We ran r2SCAN with semicore states on an In atom (bonded to 5 O at 2.10 to 2.16 Å) in amorphous ternary oxide containing indium and zinc in a mole ratio of 2 to 1 (defect-free, quenched sample 4) (remark: such values missed their lab check, which had only other elements; a learned potential made the glass) and found that its quadrupole coupling C_Q of ¹¹⁵In is 163 MHz.
When gaseous Te(NHMe)(NEtMe) (name: (ethylmethylamido)(methylamido)tellurium) is calculated with B2GP-PLYP-D3(BJ)//ωB97X-D3(BJ) (remark: not checked against measurements), the vertical ionization energy is 7.85 eV, the adiabatic electron affinity is 0.34 eV and the anion vertical detachment energy is 1.50 eV.
When a rhodium dopant on a silicon site (Rh_Si) in β-silicon nitride (charge -2, spin 3/2, about Cs symmetry, nucleus: N with 2 Si at 1.64 to 1.65 Å and 1 Rh at 2.00 Å, 2.0 Å from the atom with the most spin) is calculated with r2SCAN on HSE06 geometries (remark: in a test radical the isotropic part was over 25% off the all-electron value), the isotropic ¹⁴N hyperfine coupling a is 8.92 MHz and the axial ¹⁴N hyperfine coupling b (A∥ = a + 2b) is -1.50 MHz.
When an O atom (bonded to 3 In; 2.92 Å from the defect) at an O vacancy (charge 0; the missing O was bonded to 4 In; nearest metals In at 1.7 Å, In at 2.0 Å, In at 2.3 Å, In at 2.7 Å and In at 3.4 Å) in In2O3 in the amorphous state is calculated with r2SCAN (remark: not checked against measurements; a learned potential made the glass; with the core hole its sign may differ), the initial-state O 1s binding-energy shift (relative to its element's mean in the defect-free film) is -0.27 eV and the initial-state O 1s binding-energy shift (relative to the same atom without the defect) is 0.17 eV.
When the net reaction WO2Cl2(gas) + 3 H2(gas) → W(solid) + 2 HCl(gas) + 2 H2O(gas) is calculated with r2SCAN+rVV10//rev-vdW-DF2 (remark: this method missed its lab check, putting depositions too far uphill), the electronic reaction energy is 0.56 eV, the reaction free energy with each gas at 1 bar (200 °C) is 0.78 eV, the reaction free energy with each gas at 1 bar (300 °C) is 0.75 eV and the reaction free energy with each gas at 1 bar (400 °C) is 0.72 eV.
We ran r2SCAN on an indium dopant on a gold site (In_Au) in purple plague in Fm-3m and found that its Bader charge of In is -2.20 e, its magnetic moment of In is 0 μB, its relaxation volume is 9.2 Å³ and its shortest In-Al distance is 2.75 Å.
We ran HISS on a Si dangling bond (backed by three O) with added CH3 near the interface of SiO2 on Si0.75Ge0.25(110) strained to Si (4.3 Å into the amorphous SiO2 from interface 2) (remark: one site in one model; the site was built around H, so may be tight; a lower structure may be missing; not checked against measurements) and found that its binding energy (positive if bound) relative to a free CH3 radical (charge 0 before and after) is 4.03 eV, its binding energy (positive if bound) relative to a free CH3 radical (Fermi level at the VBM of Si0.75Ge0.25) is 3.25 eV, its binding energy (positive if bound) relative to a free CH3 radical (Fermi level at mid-gap of Si0.75Ge0.25) is 3.83 eV and its binding energy (positive if bound) relative to a free CH3 radical (Fermi level at the CBM of Si0.75Ge0.25) is 4.03 eV.
We ran LAK on r2SCAN geometries on a Ga atom (bonded to 4 O at 1.79 to 1.88 Å) in amorphous ternary oxide containing indium and gallium in a mole ratio of 1 to 1 (defect-free, quenched sample 8) (remark: such values missed their lab check; a learned potential made the glass) and found that its quadrupole coupling C_Q of ⁷¹Ga is -18.9 MHz.
We ran LC-ωPBE-D3(BJ)/SMD//B3LYP-D4 on the aqueous cleavage of the In-O bond of In(OH)2(H2O)-OSi(OH)3 (a cluster model of a silicate of In) by HF2⁻ (3 further explicit waters, etchant at 1 mol/L, a path on which the metal first binds the new group) (remark: this method missed its lab check; the change with temperature is unreliable; the metal has fewer neighbors than in many solids, so may react far more easily than its film; the metal may hold too few waters; ωB97M-V's barriers on metals are below measured ones; forms with a further bridge, which can be much lower, were left out) and found that its log10 of the Eyring rate per bond in s⁻¹ (80 °C, 1 mol/L of etchant) is 7.7.
When an In atom (with a share of the trapped electrons; neighbours O at 2.10, 2.14 and 2.15 Å; nearest metal Zn at 2.63 Å; 2.47 Å from the defect) at interstitial H (charge -1; as a hydroxyl; nearest metals Zn at 2.4 Å, In at 2.5 Å, Zn at 2.7 Å, In at 2.8 Å and In at 3.0 Å) in amorphous In-Ga-Zn oxide (In:Ga:Zn = 4:1:1) is calculated with r2SCAN (remark: such values missed their lab check, which had only other elements; a learned potential made the glass; it may ionize in a larger cell; metals trap two of the electrons, and in HSE06 such forms are almost never as stable as charge +1), the quadrupole coupling C_Q of ¹¹⁵In is -331 MHz and the field-gradient asymmetry η is 0.34.
When the aqueous cleavage of the Si-O bond of SiF3-OSi(OH)3 (a cluster model of SiO2) by H3PO4 (4 further explicit waters, etchant at 1 mol/L, associative path) is calculated with LC-ωPBE-D3(BJ)/SMD//B3LYP-D4 (remark: this method missed its lab check), the Gibbs energy of the reactant complex relative to the separated reactants (25 °C) is 11.7 kJ/mol, the Gibbs energy of the first transition state relative to the separated reactants (Si-O forms, 25 °C) is 22.0 kJ/mol, the Gibbs energy of the first intermediate relative to the separated reactants (adduct, 25 °C) is 0.1 kJ/mol, the Gibbs energy of the second transition state relative to the separated reactants (Si-O forms, 25 °C) is 28.3 kJ/mol, the Gibbs energy of the second intermediate relative to the separated reactants (adduct, 25 °C) is 12.1 kJ/mol and the Gibbs energy of the third transition state relative to the separated reactants (H transfer, 25 °C) is 22.8 kJ/mol.
When an In atom (bonded to 6 O; 3.91 Å from the defect) at interstitial H (charge -1; as a hydroxyl; nearest metals Zn at 2.2 Å, In at 2.4 Å, In at 2.6 Å, In at 2.8 Å and Ga at 3.3 Å) in amorphous In-Ga-Zn-O (In:Ga:Zn = 2:3:1) is calculated with LAK on r2SCAN geometries (remark: such values missed their lab check, which had only other elements; a learned potential made the glass; metals trap two of the electrons, and in HSE06 such forms are almost never as stable as charge +1), the quadrupole coupling C_Q of ¹¹⁵In is -155 MHz.